DFT results

Q: What does DD-r2SCAN give for a Ru-for-Zr substitution in monoclinic zirconium dioxide [P21/c, monoclinic] (spin magnetic moments of 1 and 0 μB in charge states -1 and -2, respectively) (remark: such values missed their lab check)?
A: The ΔE_rel at q = -1, initial geometry q = -2 is 0.95 eV, the HR factor, q = -1, starting at the q = -2 geometry is 19, the energy of the effective phonon mode at charge -1, 1D configuration coordinate for the -1/-2 transition is 43 meV, the ΔE_rel at q = -2, initial geometry q = -1 is 0.87 eV, the HR factor, q = -2, starting at the q = -1 geometry is 19 and the energy of the effective phonon mode at charge -2, 1D configuration coordinate for the -1/-2 transition is 39 meV.